Simulation summary

Task: estimate the r2SCAN result for heavily Nb-doped ZnO (P6₃mc) at a doping level of 8.8×10²⁰ cm⁻³ (2.08% of Zn replaced) (periodic array of neutral dopants, at the undoped r2SCAN lattice, site symmetry m, no spin-orbit coupling) (remark: the same calculation in HSE06 missed its lab check; another form is close in energy, and other methods may prefer it).
Answer: Burstein–Moss shift ΔE_BM (undoped host, rigid bands, same electron concentration) 1.648 eV, rigid-band electron optical effective mass of the undoped host at equal carrier density 0.523 m_e and bare plasma frequency ω_p of the pristine host under rigid-band n-type doping to the same carrier density 2.16 eV

Task: estimate the PBEsol result for H atom adsorption on the (111) surface of Pt [Fm-3m] (unreconstructed, with the A step (close-packed, with a square microfacet), on the vicinal (557) surface with terraces 13.6 Å wide, one H per 8.3 Å of step, with H in the terrace's middle, bonded to 1 Pt of the terrace).
Answer: z − z(unrelaxed terrace) 1.66 Å and minimum H-Pt distance 1.55 Å

Q: What does RPBE on r²SCAN geometries give for vacancy-mediated W diffusion in Mo2C [Pbcn] (on Mo's site, paired with a vacancy of Mo, axes a < c < b) (remark: the same calculation in r2SCAN missed its lab check)?
A: The activation energy of diffusion at a fixed vacancy concentration is 2.62 eV.

Q: What does DD-PBE0 + transition-state theory with r²SCAN prefactors give for interstitial hydrogen in amorphous InGaZnO4 quenched at 270 K/ps (168-atom sample no. 8) (remark: a learned potential made the glass; the activation energy is too high, to judge by measurements; the highest saddle's energy is only estimated)?
A: The log10 D (cm²/s) at 100 °C, q = +1 is -16.5, the log10 D (cm²/s) at 200 °C, q = +1 is -13.3, the log10 D (cm²/s) at 300 °C, q = +1 is -11.3 and the log10 D (cm²/s) at 400 °C, q = +1 is -9.9.

Q: What does r²SCAN+rVV10//rev-vdW-DF2 give for the reaction Mo((CH3)3CN)2(N(CH3)2)2(g) + 9 CH3CH2OH(g) → Mo(s) + 9 CH3CHO(g) + 2 N2(g) + 12 CH4(g) (remark: this method missed its lab check, putting depositions too far uphill)?
A: The ΔE_elec of reaction is 1.24 eV, the free energy of reaction, ΔG_r, at 200 °C and a partial pressure of 1 bar for each gas is -9.46 eV, the free energy of reaction, ΔG_r, at 300 °C and a partial pressure of 1 bar for each gas is -11.34 eV and the free energy of reaction, ΔG_r, at 400 °C and a partial pressure of 1 bar for each gas is -13.21 eV.

Task: estimate the scalar-relativistic r²SCAN result for an isolated pair of neutral Mg and Kr atoms (lowest electronic state found, spin-unrestricted) (remark: spin-contaminated, so the true ground state's may differ).
Answer: net unpaired electron count at an internuclear distance of 0.3 Å 0.00, net unpaired electron count at an internuclear distance of 0.35 Å 0.00, net unpaired electron count at an internuclear distance of 0.4 Å 0.00, net unpaired electron count at an internuclear distance of 0.45 Å 0.00, net unpaired electron count at an internuclear distance of 0.5 Å 0.00 and net unpaired electron count at an internuclear distance of 0.6 Å 0.00

Q: What does ωB97M-V//ωB97X-D3(BJ) give for the gas-phase dissociation HfCl4(NHMe2)⁻ → HfCl3(NHMe2)⁻ + Cl (remark: not checked against measurements)?
A: The E_diss at 0 K is 5.14 eV.

Task: estimate the r²SCAN+rVV10 result for the reaction Zr-O + H2 → Zr-H + H-O of one molecule with one Zr-O bond in amorphous phase of ZrO2 (at one 2.01 Å bond picked for a low transition state, with the attacked Zr bonded to 7 O, and the leaving O to 2 Zr at an angle of 150° to the bond, with the molecule beside it, before it reacts) (remark: a learned potential made the glass).
Answer: d(Zr–O) between the attacked and leaving atoms 2.01 Å, Zr–H distance (attacked atom to the molecule's attacking atom) 3.82 Å, distance between the attacking H of the molecule and the transferred H 0.74 Å and distance between the leaving O and the transferred H 2.09 Å

Q: What does HSE06-D3//r²SCAN+rVV10 give for SiCl4/α-cristobalite SiO2(101), surface groups: 2.4 OSiMe3 nm⁻² + 2.4 OH nm⁻² (coverage 0.61 per nm², intact) (remark: not checked against measurements; distant slab atoms move, so it may depend on the cell's size; one of several forms of this termination)?
A: The E_slab+ads − E_slab − E_ads,free is -0.46 eV.

Q: What does harmonic transition-state theory on optB88-vdW//rev-vdW-DF2 give for CH3N(ads) → CH2N(ads) + H(ads) on Si-terminated NbSi2(10-12) (remark: the same calculation in rev-vdW-DF2 missed its lab check on barriers; the surface itself rearranges)?
A: The log10(k_1/s⁻¹), forward step, T = 200 °C is 4.2, the log10(k_1/s⁻¹), forward step, T = 300 °C is 5.7, the log10(k_1/s⁻¹), forward step, T = 400 °C is 6.8 and the common logarithm of the rate constant of the back reaction in s⁻¹ per site, at 300 °C and unit coverages is 7.1.

Task: estimate the LDA on r²SCAN+rVV10 geometries result for Bi-for-Hf substitution at the (010)-plane 180° ferroelectric domain wall in o-phase (Pca2_1) Hf0.5Zr0.5O2 (with the tetragonal pattern reversed and the polar layers in register, which is locally Pbca, cations ordered in planes that alternate along c, charge -1, defect at (0, 0, 0) of the non-polar parent's cell, one defect per 53 Å² of wall, wall moving with oxygen crossing the cation plane) (remark: not checked against measurements).
Answer: domain-wall motion barrier without the defect, for the same wall area 0.766 eV

Q: What does HSE06 give for Al on Ga's site next to interstitial O in beta-Ga2O3 [C2/m] (charge -1, spin 1/2, on the Ga site with 6 O at a mean 2.00 Å, about C1 symmetry, nucleus: Ga with 5 O at 1.87 to 2.00 Å, 2.0 Å from the atom with the most spin) (remark: this charge is never the stable one)?
A: The ⁶⁹Ga quadrupole coupling constant is -17.5 MHz, the EFG asymmetry parameter η is 0.84, the ∫(ρ↑ − ρ↓) dV over the atom's Voronoi cell is -0.009 electrons, the spin-up minus spin-down s occupation in the atom's PAW sphere is -0.005 electrons and the atomic p spin population ρ_p (PAW sphere) is -0.007 electrons.

Task: estimate the r²SCAN+rVV10 result for the etch step (*O)2(*SiCl)SiCl + HCl(g) → (*O)(*SiCl)SiCl2 + *OH (HCl breaking the Si-O back bond; O inserted in two of its back bonds) on silicon (100) surface in the 2×1 reconstruction with one chlorine atom at each end of every dimer (1.18 nm² cell) (remark: not checked against measurements).
Answer: binding energy of the reactant to the surface (negative if bound) -0.17 eV and E(product) − E(separated reactants) 0.24 eV

Task: estimate the r2SCAN result for vacancy-mediated Ag diffusion in Ti [P6_3/mmc] (on Ti's site, paired with a vacancy of Ti).
Answer: magnetic moment of Ag at the transition state 0.05 μB, relaxation volume ΔV_rel at the transition state -5.5 Å³ and nearest silver-titanium distance at the transition state 2.60 Å

Task: estimate the PBEsol + Boltzmann transport with a constant mean free path result for LuPd2Si [Pnma] (r2SCAN structure, axes c < b < a) (remark: not checked against measurements).
Answer: [ρ(B) − ρ(0)]/ρ(0) (orbital, B ⊥ J, mean of three axes, Bλ = 100 T nm) 2.6 %, [ρ(B) − ρ(0)]/ρ(0) (orbital, B ⊥ J, mean of three axes, Bλ = 1000 T nm) 64 %, ordinary (orbital) longitudinal magnetoresistance averaged over three axes at a field–mean-free-path product of 100 T nm 1.4 % and ordinary (orbital) longitudinal magnetoresistance averaged over three axes at a field–mean-free-path product of 1000 T nm 23 %

Task: estimate the PBEsol result for Co solute at the Σ3 (111)[1-10] STGB in fcc Rh (one solute atom per 0.75 nm²) (remark: only its sign in r2SCAN was checked against measurements).
Answer: change in Griffith work of interfacial separation per solute atom (Rice-Wang, negative if embrittling), solute at the energetically preferred site on either fracture surface -0.08 eV

Q: What does HSE06 give for an interstitial B atom (B_{i}) in zinc-blende CdS (with the pure elements as reservoirs) (remark: a lower state may be missing; not checked against measurements)?
A: The E_form (E_F at midgap) is 1.83 eV, the thermodynamically stable charge state at E_F = E_VBM + E_g/2 is 3 e, the ΔE_f(q = +3) with the Fermi energy at the VBM is -1.33 eV and the ΔE_f(q = +1) with the Fermi energy at the VBM is 1.83 eV.

Task: estimate the HSE06-D3(BJ)//r²SCAN+rVV10 result for the reaction Sr* + 2 F* + C2H6(g) → Sr vacancy + SrF(C2H5)(g) + HF(g) at a top Sr atom (originally bonded to 7 F) on (111) surface of SrF2 (1.29 nm² cell) (remark: r2SCAN+rVV10 missed its lab check on which materials etch).
Answer: energy change of the overall reaction per etched atom 9.46 eV

Q: What does ωB97M-V//ωB97X-D3(BJ) give for the gas-phase dissociation BCl2(NH3)⁺ → BCl(NH3)⁺ + Cl (remark: not checked against measurements)?
A: The E_diss at 0 K is 5.43 eV.

Task: estimate the HSE06 result for Ga-site Ru (Ru_{Ga}) in ordered Ga0.125Al0.875N [Cm] (an ordered alloy, with the pure elements as reservoirs) (remark: a hybrid suits this metal reservoir poorly; not checked against measurements).
Answer: ΔE_f(q = -2) with the Fermi energy at the VBM 12.15 eV

Task: estimate the RPBE//rev-vdW-DF2 result for CH3C(C)C(C)CHCHCC* → CH2C(C)C(C)CHCHCC* + H* on Ru(0001).
Answer: forward activation barrier from the adsorbed reactant 1.01 eV

Q: What does r2SCAN give for Si-site Ge next to the N vacancy (Ge_{Si}–V_{N}) in β-Si3N4 (on the N site with 3 Si neighbours at a mean 1.73 Å, net spin 1 μB at charge 0 and 0 μB at charge -1, in a metastable form at charge -1) (remark: such barriers missed their lab check, and real ones can be far lower)?
A: The classical electron trapping barrier from configuration-coordinate potential energy curves, defect charge 0 before capture is 0.63 eV, the Marcus barrier for electron capture in charge state 0 is 0.56 eV, the classical barrier for hole capture at charge state -1 (configuration-coordinate diagram) is 0.64 eV and the nonradiative hole capture barrier in the Marcus approximation, charge state -1 before capture is 0.46 eV.

Q: What does r²SCAN+rVV10 on rescaled rev-vdW-DF2 geometries give for Rh substituting for one Mo atom at a depth of 3.1 Å in Si-terminated tetragonal MoSi2(112) (remark: the same calculation in rev-vdW-DF2 missed its lab check on pure metals)?
A: The E_f(Rh_Mo) with respect to solid Rh and Mo is 0.31 eV and the segregation energy relative to the equivalent site 5.0 Å below the surface (negative if this site is favored) is -0.30 eV.

Q: What does transition-state theory on r²SCAN-D4//PBE0-D3(BJ) with Lindemann falloff give for the gas-phase reaction Al(MeCp)I2 → AlHI2 + cyclo[C(CH2)CHCHCHCH] (remark: the same calculation in ωB97M-V missed its lab check on main-group rates; the saddle lies below the separated products; a bond opens before this saddle, over an unknown barrier)?
A: The log k upper limit (base 10, k in s⁻¹) at 300 °C and 100 Pa N2 is -4.7.